Computed values

elementary step *SiI$_2$N(CH$_3$)$_2$ → *SiIN(CH$_3$)$_2$ + *I over Sc/Si-terminated ScSi(010) (lattice parameters ordered c < a < b) | r2SCAN+rVV10//rev-vdW-DF2 (remark: the same calculation in rev-vdW-DF2 missed its lab check; the saddle is mainly another motion than the bond's breaking; a reactant or product has no intact minimum) | activation barrier from the adsorbed reactant 0.05 eV
CH$_3$C(O)$_2$CHC(C)O(ads) → CH$_3$C(O)$_2$CHCO(ads) + C(ads) on Ir(100) | r2SCAN+rVV10//rev-vdW-DF2 (remark: not checked against measurements) | reaction energy (each species adsorbed separately) -0.97 eV